Simulation summary

When Sr2ZnGe2OSe6 (#113) is calculated with r²SCAN+rVV10, the bulk modulus B0 is 44 GPa.